[HSE06] triclinic BaSrN₂Cl (space group P1̄): E_mix (ref. Sr₂N₂Cl and Ba₂N₂Cl, both C2/c) = 11.40 meV/atom